(10-10) AuIr2La3Mg3 surface (P-62m), 19.6 Å thick film / r²SCAN+SOC / DOS within ~0.2 eV of EF: 0.628 states/eV per atom
ordered Hg0.6Zn0.4Te (I-4m2) / DFT-HSE06 / mean atomic volume: 32.7 Å³ per atom
Al5InBa5 (P-6m2), neutral interstitial carbon (C_i), 33 atoms/cell / r²SCAN+SOC / DOS within ~0.4 eV of EF: 0.611 states/eV per atom
Mg2Ni3In (P63/mmc) / r²SCAN+rVV10 / DOS within ~0.4 eV of EF: 0.653 states/eV per atom
ZrRu2Sn (Fm-3m), neutral Sn vacancy, 32-atom cell, from the pure elements / DFT-r2SCAN / defect formation energy: 5.54 eV
(100) Cs2GeI4 surface (I4/mmm), 14.5 Å thick film / DFT-HSE06 / ionization potential: 5.12 eV
Cd2OS (P3m1), neutral interstitial cadmium (Cd_i), 36 atoms/cell / r²SCAN+D4 / calculated ε(lowest unoccupied) − ε(highest occupied): 0.000 eV
(010) SnCdGe2O6 surface (C2/c), 10.0 Å thick film / DFT-HSE06 / electron affinity χ: 3.54 eV
GaPdRuHf (I-4m2) / DFT-PBEsol (remark: without LO-TO splitting) / top zone-centre optical mode: 196 cm^-1
(001) Mo13W2 surface (P-1), 12.8 Å thick film / DFT-PBEsol (remark: doubtful: a label or description may not fit the structure that was computed) / γ_surf: 3.70 J m-2
Al4ZrTiO10 (Amm2) / DFT-HSE06 / a-axis length: 9.982 Å / lattice constant b: 3.603 Å / unit cell dimension c: 9.432 Å
VCuAg2Te4 (P-42m), cobalt incorporated on the copper sublattice (Co_Cu), 1/4 substitution / DFT-PBEsol / total spin moment ms of the cell: 2 Bohr magnetons / maximum site-projected spin moment: 1.390 Bohr magnetons